Calculated properties

Q: What does hybrid DFT (HSE06) give for a vacancy of Sb in zinc-blende GaSb (F-43m) (net spin 1 μB at charge 0 and 0 μB at charge -1) (remark: one charge is never the lowest (negative U); the same atoms are lower as another defect; one vibration describes it poorly; such barriers missed their lab check, and real ones can be far lower)?
A: The classical barrier for electron capture at charge state 0 (configuration-coordinate diagram) is 0.00 eV.

Task: estimate the RPBE//r2SCAN+rVV10 result for the reaction O(surface) + F2(g) → 2 F(surface) + 1/2 O2(g) on fluorinated anatase TiO2(001) with 4.7 terminal F per nm², after replacement of 3.1 O per nm² by 2 F each (surface area of 1.28 nm² per cell) (remark: not checked against measurements; a rebuilt layer, which a real surface needn't reach).
Answer: average ΔE of reaction over the coverage range from zero to the present coverage -3.85 eV

Q: What does B3LYP-D4/C-PCM give for the first transition state in the aqueous oxidation of the Si-Si bond of SiH3-SiH3 (a cluster model of silicon) by HO2⁻ (2 further explicit waters, etchant at 1 mol/L, multistep oxidation; at this point: Si-O forms)?
A: The internuclear distance of the scissile Si–Si bond to the leaving group is 2.341 Å and the imaginary frequency magnitude is 65 cm-1.

Task: estimate the r2SCAN+rVV10 result for the band of the O-H stretch of weakly hydrogen-bonded OH bonded to two Zn (one mode per cell) at the reacting site after the step O-H* + SiH3(NiPr2) → O-SiH3* + HNiPr2 on a-InGaZnO4 (6.9 OH/nm²) (in-plane cell area of 1.2 nm²) (remark: one small patch, and a learned potential made the glass; the product may have lower forms).
Answer: average length of the stretching bonds 0.969 Å, Cartesian spring constant between the bonded atoms along the internuclear axis 46.9 eV/Å² and length of the H···O hydrogen bond 2.32 Å

Task: estimate the r2SCAN molecular dynamics result for the recoil ejection of Br from the surface of Br/Cu(110) at a coverage of 8.4 atoms/nm² (outermost Br atom with 2 Br-Cu bonds to the surface, 3.423 eV recoil along the outward surface normal, 0.72 nm² cell, 0 K, single trajectory) (remark: may be off, as the trajectory didn't conserve energy well).
Answer: peak restoring force on Br 1.39 eV/Å, displacement of Br along the outward surface normal at the maximum restoring force 0.77 Å, polar emission angle as the Br comes clear of the surface 0 degrees, in-plane Ek of the Br recoil as it escapes the surface 0.00 eV, slab kinetic energy as the Br atom clears the surface 0.18 eV and Δr_max of the slab atoms as the ejected Br comes clear 0.32 Å

Q: What does rev-vdW-DF2//r2SCAN+rVV10 give for the reaction O-H* + AlCl3 → O-AlCl2* + HCl (first ligand exchange) on hydroxylated β-Ga2O3(010), with 5.8 terminal OH and 5.8 bridging OH per nm² (1.37 nm² cell) (remark: r2SCAN+rVV10 missed its lab check on barriers; a lower path may exist; the path ends above the lowest product, and the step's own rise may be far lower; the saddle may be that of another motion)?
A: The overall activation energy, largest rise from any state to a later one, with desorption included is 1.37 eV.

Task: estimate the DFT (r2SCAN) result for MgZnO2 (Pmc21) with F on 6.25% of the O sites (2.6×10²¹ cm⁻³) (ordered alloy, periodic array of neutral dopants, site beside 2 Mg and 2 Zn, at the undoped r2SCAN lattice, site symmetry m) (remark: not checked against measurements; another form is close in energy, and other methods may prefer it).
Answer: SOC correction to EF − EC in a rigid-band model of the pristine host at equal electron density -0.001 eV

Task: estimate the HSE06 on r2SCAN geometries result for an O atom (bonded to 2 Ga and 2 Zn at 1.88 to 2.26 Å) in amorphous Ga-Zn oxide (Ga:Zn = 1:1) (defect-free, quenched sample 5) (remark: such values missed their lab check; a learned potential made the glass).
Answer: ¹⁷O C_Q 4.31 MHz